DFT results

[r2SCAN+SOC] rock-salt ZrC (Fm-3m), Br substituting for C, 1 in 16: electronic density of states near the Fermi level (within about 0.4 eV) = 0.211 states/eV per atom
[DFT-PBEsol] ZrPt6Al (P4/mmm): electronic density of states near the Fermi level (within about 0.4 eV) = 0.448 states/eV per atom
[DFT-HSE06] (112̄0) trigonal Sr₆Pt₂Au surface (P3̄1m), 3.7 Å film (remark: doubtful: it includes the strain energy of another functional's geometry): specific surface energy = 0.60 J/m²
[DFT-r2SCAN] (001) monoclinic WTiO₄ surface (P2₁), 10.1 Å film: calculated E_gap = 0.33 eV